| formula | functional | trap binding energy [eV] |
|---|---|---|
| dissolved hydrogen in aluminum containing 10000 parts per million scandium at 105 °C | PBE | 0.223 |